ordered Mg0.5Cd0.25Zn0.25Se (space group #8), biaxially strained by +1.6% in the (001) plane by PBEsol (remark: without LO-TO splitting) → ω_max(Γ) 286 1/cm
ordered SrTe0.75S0.25 (space group #221) by r2SCAN → average volume per atom 35.5 Å³ per atom
CdSe (space group R3m) by PBEsol → computed VBM–CBM gap 0.51 eV [observed: CdSe (P63mc): band gap = 1.7 eV (300 K)]
CuGeLa2 (space group #225) by HSE06 (remark: without LO-TO splitting) → ω_max(Γ) 132 1/cm
GaGePt (space group #216) by PBEsol (remark: without LO-TO splitting) → ω_max(Γ) 165 1/cm
AtCl2Li3 (space group #44), (001) biaxial strain, ε_∥ = +2.4%, ε_⊥ = 0 by HISS → computed VBM–CBM gap 4.53 eV
PbMg2H6 (space group P4/mmm) by LAK → average volume per atom 12.9 Å³ per atom
Ba2CsO5Ta (space group #71) by MACE-MPA-0 (machine-learned potential) → E_f -2.79 eV atom⁻¹
CdSb2 (space group I4122) by PBEsol (remark: without LO-TO splitting) → ω_max(Γ) 172 1/cm
MgBi4O8 (space group P-1), +1% biaxial strain in the (001) plane by HISS → computed VBM–CBM gap 2.62 eV
KNbO3 (space group #148) by r²SCAN+D3(BJ) → static k value 11.3 [observed: KNbO3 (perovskite, Amm2): static permittivity = 700 (298 K)]
Ga4BAs5 (space group I-4) by PBEsol → average volume per atom 20.5 Å³ per atom
MnPb (space group #198) by HISS → average volume per atom 24.3 Å³ per atom
Pb3S3Te2Zn2 (space group #160), constrained to the Pb3Cd2S3Te2 lattice by HSE06 (remark: doubtful: the cells may differ in a second way, such as a distortion that only some of them made, so their differences needn't come from the stated change) → computed VBM–CBM gap 0.66 eV
Ag4CaSb2 (space group #166) by HSE06 → E_f -0.35 eV atom⁻¹
IrCu3 (space group P-6m2) by vdW-DF-C09 (remark: doubtful) → mean carrier speed at the Fermi energy 5.156 10⁵ m/s